Simulation summary

CCSD(T)//PBE0-D3(BJ) predicts that the gas-phase reaction Al(N(CH3)2)Cl2 → AlHCl2 + CH3NCH2 (remark: the same calculation in ωB97M-V missed its lab check on main-group barriers; the saddle lies below the separated products) has an activation enthalpy at 298 K (one step) of 167.5 kJ/mol.

ωB97M-V//ωB97X-D3(BJ) predicts that the gas-phase dissociation GeMe2F → GeMeF + CH3 (remark: not checked against measurements) has a bond dissociation energy at 0 K of 1.58 eV.

r²SCAN gives an O atom (bonded to 3 In; 3.89 Å from the defect) at an O vacancy holding one H (charge -1; as H on metal; the missing O was bonded to 1 In, 1 Ga and 1 Zn; nearest metals Ga at 1.8 Å, Zn at 2.0 Å, In at 2.5 Å, Zn at 3.0 Å and Zn at 3.3 Å) in amorphous phase of In-Ga-Zn-O with 2:1:2 cation stoichiometry (remark: such values missed their lab check; a learned potential made the glass; it may ionize in a larger cell; metals trap two of the electrons, and in HSE06 such forms are almost never as stable as charge +1; includes a lasting rearrangement of the glass) a ¹⁷O C_Q of 4.87 MHz and a η<sub>Q</sub> of 0.35.

r2SCAN with semicore states gives a Zn atom (bonded to 4 O at 1.93 to 2.00 Å) in low-density amorphous structure of InGaZnO<sub>4</sub> at 5.24 grams per cubic centimetre (defect-free, melt-quenched sample 2) (remark: such values missed their lab check; a learned potential made the glass) a nuclear quadrupole coupling constant C_Q of ⁶⁷Zn of 26.1 MHz.

rev-vdW-DF2 gives Ni(CO) adsorbed on the Ni/Si-terminated NiSi(111) surface a net QTAIM charge on the adsorbate of -0.31 e, an adsorbate-induced work function change, one adsorbate per 1.16 nm² of 0.14 eV and a highest harmonic vibrational frequency of the adsorbate of 2021 cm^-1.

HSE06 at r2SCAN's lattice gives a nearest-neighbor B<sub>Si</sub>–Al<sub>Si</sub> pair in quartz (SiO<sub>2</sub>) (space group P3<sub>2</sub>21) (q = -1, point group C1) a mean B–O distance (defect B to 3 O neighbours) of 1.434 angstrom.

r2SCAN+rVV10 predicts that the reaction MoO2Cl2 → MoO2Cl* + Cl* (dissociative adsorption) on bare Ir(111) facet (1.02 nm² surface cell) (remark: not checked against measurements) has an E<sub>rxn</sub> (product vs. separated reactants) of -2.65 eV and a reaction energy relative to the separated reactants, product at the best site found of -2.70 eV.

HSE gives interstitial C in monoclinic HfO2 (space group P21/c) (net spin 1 μB at charge -3 and 0 μB at charge -4, in a metastable form at charge -4) (remark: one charge is never the lowest (negative U); the same atoms are lower as another defect; such energies were too low in their lab check) a vertical optical ionization energy, electron to the conduction band, initial charge state -4 of 2.85 eV.